We ran PBEsol on a (111)-oriented SrTiO₃/BaTiO₃ perovskite superlattice (3 and 1 cation planes in turn, stress-free, space group Cm, pseudocubic axes a ≤ b ≤ c, single domain at 0 K and fixed strain) (remark: the same calculation in r2SCAN+rVV10 missed its lab check; functionals disagree over twofold along one direction; the cell is polar, so this may be a frozen ferroelectric's response; its symmetry isn't settled; omits the quantum motion that keeps real SrTiO3 non-polar) and found that its static dielectric constant along a is 205 and its static relative permittivity along the b axis is 205.